First-principles data

Task: estimate the DD-PBE0 on HSE06 geometries result for the Ir interstitial (Ir_i) in 4H-SiC (polytype 4H, defect charge +2, total spin 1/2, point group close to Cs) (remark: this charge is never the stable one; sensitive to the k-mesh).
Answer: combined contribution of all carbon atoms to the net spin magnetisation 0.28 electrons, combined contribution of all iridium atoms to the net spin magnetisation 0.44 electrons and combined contribution of all silicon atoms to the net spin magnetisation 0.28 electrons